At the PBEsol level, a single Co adatom on a 1-ML pseudomorphic Rh overlayer on Cu(111) (remark: not checked against measurements; the added element's arrangement is assumed) shows a lowest hopping diffusion barrier of 0.173 eV.
According to RPBE, a single adsorbed copper atom on (111)-oriented aluminum strained 3% in biaxial tension (remark: not checked against measurements) has a lowest hopping diffusion barrier of 0.034 eV and an activation barrier for atomic exchange between the adatom and the surface layer of 0.189 eV.
At the r2SCAN+rVV10 level, a single Au adatom on Pt(111) under 3% of biaxial tension (remark: not checked against measurements; the slab's magnetism may be an artefact) shows a lowest hopping diffusion barrier of 0.270 eV.
At the HSE06//r2SCAN+rVV10 level, a single rhenium adatom on the chlorine-terminated (111) surface of silicon (one chlorine atom per top-layer atom) (remark: the same calculation in r2SCAN+rVV10 missed its lab check on barriers; it has partly or wholly broken a bond of the surface; the program warned about an electronic state; assumes that the spin changes freely along the path) shows a lowest hopping diffusion barrier of 0.727 eV.